Simulation summary

HfO2 (polar orthorhombic, No. 29) doped with Ca and Ta on 3.12% and 6.25% of the cation sites respectively, zero stress, single Hf29Ta2CaO64 SQS, single domain, axis 1 ∥ long axis, axis 3 ∥ P (fluorite reference) / PBEsol (remark: not checked against measurements) / elastic constant C44: 89 GPa / elastic constant C55: 90 GPa / elastic constant C66: 131 GPa
Sc/H co-substituted polar orthorhombic ZrO2, Sc at 6.25% of the cation sublattice and H at 3.12% of the anion sublattice, zero stress, single Zr30Sc2O62H2 SQS, single domain, axis 1 ∥ long axis, axis 3 ∥ P (fluorite reference) / r2SCAN (remark: not checked against measurements) / elastic constant C44: 82 GPa / elastic constant C55: 81 GPa / elastic constant C66: 115 GPa
polar orthorhombic (Pca21) ZrO2 with Si on 3.12% of the cation sites and Ce on 3.12% of the cation sites, stress-free, one quasi-random Zr30SiCeO64 cell, single domain, axis 1 the long one and 3 along the polarization as counted from fluorite / LDA (remark: not checked against measurements) / elastic constant C44: 79 GPa / elastic constant C55: 79 GPa / elastic constant C66: 115 GPa
polar orthorhombic (Pca21) ZrO2 with Nd on 6.25% of the cation sites and compensating vacancies on 1.56% of the O sites, (111) film at -2% biaxial strain, one quasi-random Zr30Nd2O63 cell, single domain, axis 1 the long one and 3 along the polarization as counted from fluorite / PBEsol (remark: not checked against measurements) / elastic constant C44: 72 GPa / elastic constant C55: 67 GPa / elastic constant C66: 101 GPa